* reaction of adsorbed Hf(NH2)F3 to give adsorbed Hf(HF)(NH)F2 on a slab of HfN(100) terminated by Hf/N: harmonic transition-state theory on r²SCAN+rVV10//rev-vdW-DF2 (remark: the same calculation in rev-vdW-DF2 missed its lab check on barriers; probably too high; no saddle, and the path may rise further) base-10 logarithm of the forward reaction rate constant in s⁻¹ at 200 °C -17.7, base-10 logarithm of the forward reaction rate constant in s⁻¹ at 300 °C -11.9, base-10 logarithm of the forward reaction rate constant in s⁻¹ at 400 °C -7.9, decadic logarithm of the backward rate coefficient in s⁻¹ at 300 °C 10.5
* CH2N(CH2)CH2* → CH2N(CH)CH2* + H* on Pt(111): r²SCAN+rVV10//rev-vdW-DF2 (remark: not checked against measurements) reaction energy relative to isolated adsorbed species, without coadsorbate interactions 0.79 eV